First-principles data

Q: What does r2SCAN+U shifted to the HSE06 gap give for rhombohedral Li2V3SbO8 in R-3m?
A: The onset of direct absorption at 1 per μm is 3.01 eV, the computed onset above band gap is 0.01 eV, the onset of direct absorption at 10 per μm is 3.01 eV, the direct absorption at 589 nm is 0.00 per μm and the efficiency of an ideal solar cell 0.5 μm thick by direct absorption is 4.4 %.

Q: What does r2SCAN+rVV10 give for TiTaS4 in C2/m?
A: The elastic constant (C46) is -25.2 GPa.

Task: estimate the DFT-r2SCAN result for tetragonal SrPtGeSi2 in I4mm.
Answer: reflectance (450 nm) 46 %, reflectance (550 nm) 46 %, reflectance (633 nm) 50 % and reflectance (650 nm) 53 %

Q: What does DFT-r2SCAN give for trigonal Sc3AsP2 in P-3m1?
A: The elastic constant (C11) is 182 GPa, the elastic constant (C12) is 50.7 GPa, the elastic constant (C13) is 63.2 GPa, the elastic constant (C33) is 170 GPa, the elastic constant (C44) is 78.4 GPa and the elastic constant (C14) is 17.1 GPa.